DFT results

Compound & Symmetry & System & Theory & Remark & Result \\
\hline
MgZrAl & P-62m & Cd substituting for Al (next to 2 Al, 3 Mg and 6 Zr), 1 in 9 & PBEsol & - & density of states within about 0.4 eV of the Fermi level 0.594 states/eV per atom \\
Sr2MgAg & P4/mmm & (110) facet, 8.3 Å slab & r2SCAN & - & mean distance to the nearest neighbour 3.360 Å; distance between the film's outermost nuclei 5.645 Å; shortest distance between two atoms 3.205 Å \\
ZrSeTe & - & neutral Te-site vacancy in a sheet, 48-atom host supercell & HSE06 & - & work function 4.7 eV \\
Ta4N5 & - & film, in (100) orientation,, thickness of about 14 Å, with substitution of the outermost N by C & r2SCAN & doubtful & work function 3.7 eV \\
Sc5RhPd4 & P4/mmm & (110) surface, 9.2 Å film & HISS & doubtful: it includes the strain energy of another functional's geometry & surface energy 1.4 J/m2 \\
Nb2Mo2CN3 & P2/m & - & WC & - & density of states within about 0.2 eV of the Fermi level 0.278 states/eV per atom \\
TaNi3 & - & film, in (0001) orientation,, thickness of about 13 Å, with substitution of the outermost Ni by Co & HSE06 & - & largest spin moment on one atom 1.432 μB \\
PtSSe & P-3m1 & 2D sheet, 3-layer stack & r²SCAN+D3(BJ) & doubtful & electron affinity 4.4 eV \\
Pd2AsTe & P21/c & (100) facet, 8.1 Å slab & HSE06 & - & work function 4.8 eV \\
CsRbMnI6 & F-43m & - & r²SCAN+rVV10 & - & energy of formation -1.3 eV/atom \\
NiIn5 & I4/mcm & neutral In vacancy (10-fold site), 24-atom cell & LDA & doubtful & density of states within about 0.4 eV of the Fermi level 0.462 states/eV per atom \\
NdAlH6 & R-3m & (11-20) facet, 6.3 Å slab & v2-sregTM & - & largest spin moment on one atom 2.775 μB \\